First-principles data

According to r²SCAN, K2CuPt2O6 (space group No. 12) has a theoretical smallest direct gap of 0.95 eV and a theoretical band gap with SOC of 0.93 eV.
According to HSE, Cs2SrP2O6 (space group No. 166) has a theoretical smallest direct gap of 6.92 eV and a theoretical band gap with SOC of 6.37 eV.
At the HSE level, MnNbO4 (space group No. 119) shows a theoretical smallest direct gap of 2.10 eV.
At the r2SCAN+U level, ZnNiVO4 (space group No. 20) shows a theoretical smallest direct gap of 1.35 eV.
At the r²SCAN level, calcium disulfate (CaS2O7) (space group No. 2) shows a theoretical smallest direct gap of 6.55 eV.
At the HSE level, RbPbBr3 (space group Pnma) shows a theoretical smallest direct gap of 3.76 eV, a theoretical band gap with SOC of 3.11 eV and a theoretical smallest same-k valence-to-conduction gap with SOC of 3.24 eV.
At the HSE level, K2SnP2O7 (space group No. 14) shows a theoretical smallest direct gap of 5.39 eV, a theoretical band gap with SOC of 5.31 eV and a theoretical smallest same-k valence-to-conduction gap with SOC of 5.37 eV.
At the r2SCAN+rVV10 level, Pb3US6 (space group P21/c) shows a theoretical smallest direct gap of 0.60 eV and a theoretical band gap with SOC of 0.35 eV.
At the r2SCAN+rVV10 level, Tl2AcPuS4 (space group No. 10) shows a theoretical smallest direct gap of 0.80 eV and a theoretical band gap with SOC of 0.50 eV.
At the HSE level, CaPb(BO3)2 (space group No. 148) shows a theoretical smallest direct gap of 4.18 eV, a theoretical band gap with SOC of 3.65 eV and a theoretical smallest same-k valence-to-conduction gap with SOC of 4.20 eV.
According to GW (G0W0 from r2SCAN), magnesium heptaboride (MgB7) (space group No. 74) has a theoretical smallest direct gap of 2.58 eV, a Z_VBM of 0.79 and a QP weight at the CBM of 0.81.
According to HSE, SrPrCuSe2S (space group No. 63) (remark: 4f levels left out) has a theoretical smallest direct gap of 2.17 eV.